Calculated properties

At the optB88-vdW level, orthorhombic AgHg3Nb6 (Amm2) shows an average DOS within approximately ±0.4 eV of the Fermi level of 0.647 states/eV per atom.